First-principles data

Task: estimate the r²SCAN+rVV10 + harmonic transition-state theory on rescaled r²SCAN geometries and vibrations result for S hopping between interstitial positions in Al2Cu (space group #140) (along the fastest direction [001], p(S2) = 1 bar, assuming a dilute solution and no compound formation) (remark: not checked against measurements).
Answer: log₁₀[Φ/(atoms m⁻¹ s⁻¹)] at 400 °C 10.4 and log₁₀[Φ/(atoms m⁻¹ s⁻¹)] at 800 °C 13.2

Q: What does r²SCAN + harmonic transition-state theory give for H migration by the interstitial mechanism in RhSi (space group Pnma) (no tunneling, in the fastest direction, nearly isotropic, under 1 bar of H2, as if the solution stayed dilute and no compound formed) (remark: not checked against measurements)?
A: The log₁₀[Φ/(atoms m⁻¹ s⁻¹)] at 100 °C is 4.1, the log₁₀[Φ/(atoms m⁻¹ s⁻¹)] at 400 °C is 10.9 and the log₁₀[Φ/(atoms m⁻¹ s⁻¹)] at 800 °C is 14.1.

Q: What does r²SCAN + harmonic transition-state theory give for H migration by the interstitial mechanism in NiSi (space group Pnma) (no tunneling, in the fastest direction, along [010], under 1 bar of H2, as if the solution stayed dilute and no compound formed) (remark: not checked against measurements)?
A: The log₁₀[Φ/(atoms m⁻¹ s⁻¹)] at 100 °C is 1.3, the log₁₀[Φ/(atoms m⁻¹ s⁻¹)] at 400 °C is 9.3 and the log₁₀[Φ/(atoms m⁻¹ s⁻¹)] at 800 °C is 13.1.

Q: What does RPBE + harmonic transition-state theory on rescaled r²SCAN geometries and vibrations give for F migration by the interstitial mechanism in NbAl3 (space group I4/mmm) (in the fastest direction, within the (001) plane, under 1 bar of F2, as if the solution stayed dilute and no compound formed) (remark: not checked against measurements; a lower path may have been missed; the barrier differs much at the rougher settings that chose the path)?
A: The log₁₀[Φ/(atoms m⁻¹ s⁻¹)] at 400 °C is 17.1 and the log₁₀[Φ/(atoms m⁻¹ s⁻¹)] at 800 °C is 17.6.